DFT results

r2SCAN predicts that monoclinic U₄TiO₄Se₄ [C2/m, monoclinic] has an average volume per atom of 20.3 Å³/atom.